Computed values

r2SCAN+rVV10 predicts that cubic Ba3SnS4 in Pm-3m has a density ρ of 4.45 g/cm^3, an E_hull (compound itself excluded from the hull) of 85 meV/atom and an E_coh of 4.71 eV per atom. r2SCAN meta-GGA predicts that RbPdCrF6 in F-43m has a density ρ of 4.34 g/cm^3, an E_hull (compound itself excluded from the hull) of 42 meV/atom and an E_coh of 4.04 eV per atom. r2SCAN meta-GGA predicts that cubic NaSr2TcH6 in Fm-3m has a density ρ of 4.17 g/cm^3, an E_hull (compound itself excluded from the hull) of -42 meV/atom and an E_coh of 3.03 eV per atom. r2SCAN+rVV10 predicts that orthorhombic K2CuNbS4 in Fddd has a density ρ of 2.95 g/cm^3, an E_hull (compound itself excluded from the hull) of 7 meV/atom and an E_coh of 4.35 eV per atom. r2SCAN meta-GGA predicts that monoclinic MgSn2F6 in P21/c has a density ρ of 3.98 g/cm^3, an E_hull (compound itself excluded from the hull) of 21 meV/atom and an E_coh of 4.36 eV per atom. r2SCAN+rVV10 predicts that monoclinic Cs2KYBr6 in P21/c has a density ρ of 3.91 g/cm^3, an E_hull (compound itself excluded from the hull) of 14 meV/atom and an E_coh of 3.69 eV per atom. r2SCAN meta-GGA predicts that cubic MgNiGe in F-43m has a density ρ of 5.41 g/cm^3, an E_hull (compound itself excluded from the hull) of 142 meV/atom, an E_coh of 3.64 eV per atom and a DOS at E_F of 0.50 per eV per atom. r2SCAN meta-GGA predicts that CsTlSn2Te6 in P31 has a density ρ of 5.34 g/cm^3, an E_hull (compound itself excluded from the hull) of 21 meV/atom and an E_coh of 2.70 eV per atom. r2SCAN+rVV10 predicts that orthorhombic Li2CeSe3 in Cmmm has a density ρ of 4.39 g/cm^3, an E_hull (compound itself excluded from the hull) of 63 meV/atom and an E_coh of 4.22 eV per atom. r2SCAN+rVV10 predicts that monoclinic TlBiHg2S4 in P2/c has a density ρ of 7.58 g/cm^3, an E_hull (compound itself excluded from the hull) of 50 meV/atom and an E_coh of 2.66 eV per atom. r2SCAN+rVV10 predicts that triclinic TlSi2BTe6 in P1 has a density ρ of 5.64 g/cm^3, an E_hull (compound itself excluded from the hull) of 50 meV/atom and an E_coh of 3.39 eV per atom. r2SCAN meta-GGA gives MgCuAgBe3 in R3m a density ρ of 5.34 g/cm^3, an E_coh of 3.38 eV per atom and a DOS at E_F of 0.16 per eV per atom.